{"formula": "Ir", "sg": "Fm-3m", "case": "Al-H pair (Al on Ir's site and interstitial H), 108-site supercell, 1.83 Å apart, sharing 3 host neighbours, H beside 3 Ir", "xc": "r2SCAN", "d_min(H-Ir) [Å]": 1.75}